[DFT-r2SCAN] Nb3Pb2TlO10 in C2/m: density = 7.70 g/cm³, energy above competing phases = 0 meV/atom, cohesive energy = 5.83 eV/atom
[DFT-r2SCAN] Pb7Pt3 in Im-3m: density = 13.28 g/cm³, cohesive energy = 3.83 eV/atom, states at Fermi level = 0.592 per eV per atom